{"formula": "La6AlSb", "sg": "P4/mmm, No. 123", "xc": "PET-OMat-S (machine-learned potential)", "average volume per atom [Å³ per atom]": 31}